bare ruthenium(0001), bis(ethylcyclopentadienyl)ruthenium adsorbed on a full inhibitor layer of pentanenitrile (bound by BuCN → C5H8N* + ½ H2; 2.5 per nm²), supercell area of 1.57 nm² by r2SCAN+rVV10 => shortest distance from the molecule's H to the surface's Ru 2.69 Å, height of the precursor's Ru above the undisturbed layer's top heavy atom 2.4 Å, net Bader charge of the adsorbed molecule -0.01 e